DFT results

- (1 1 1) NbC surface (Fm-3m), 15.5 Å slab, with a stepped cut in a cell of 6.34 × 6.34 Å at 60°, on one of the slab's two faces, for the Nb atom 2.11 Å below the outermost atom: DFT (r2SCAN) net Bader charge 1.91 e, nearest Nb–C separation 2.249 Å
- (1 1 0) Si surface (Fd-3m), 19.2 Å slab, with a stepped cut in a cell of 7.69 × 10.88 Å, on one of the slab's two faces, for the Si atom 1.28 Å below the outermost atom: DFT (r2SCAN) net Bader charge 0.03 e, shortest Si-Si interatomic distance 2.442 Å
- (1 0 0) C surface (Fd-3m), 19.6 Å slab, cut between atomic planes 0.89 Å apart, reconstructed in a cell of 2.52 × 5.03 Å, for the C atom 1.74 Å below the outermost atom: DFT (r2SCAN) net Bader charge 0.03 e, shortest C-C interatomic distance 1.511 Å
- NiSi (Pnma), (100) surface, MnP-type structure, axes b < a < c, 15.3 Å slab, cut between atomic planes 0.87 Å apart, with Ni outermost on one side and Si on the other, reconstructed in a cell of 5.56 × 6.69 Å, on the side cut with Ni outermost, for the Si atom 0.03 Å below the outermost atom: DFT (r2SCAN) (remark: r2SCAN probably overstates the clean faces' magnetism) net Bader charge 0.25 e, nearest Si–Ni separation 2.206 Å
- (1 1 0) Pt surface (Fm-3m), 15.3 Å slab, with a stepped cut in a cell of 2.79 × 7.88 Å, for the Pt atom 1.12 Å below the outermost atom: DFT (r2SCAN) (remark: a lower, probably false magnetic state was set aside) net Bader charge 0.00 e, shortest Pt-Pt interatomic distance 2.68 Å
- (3 1 1) TiC surface (Fm-3m), 15.7 Å slab, cut between atomic planes 0.65 Å apart, with C outermost on one side and Ti on the other, reconstructed in a cell of 5.30 × 6.12 Å at 107°, on the side cut with C outermost, for the C atom 0.66 Å below the outermost atom: DFT (r2SCAN) (remark: may depend on the slab's thickness; r2SCAN probably overstates the clean faces' magnetism) net Bader charge -0.95 e, shortest C-C interatomic distance 1.37 Å, atomic moment μat 0.00 μB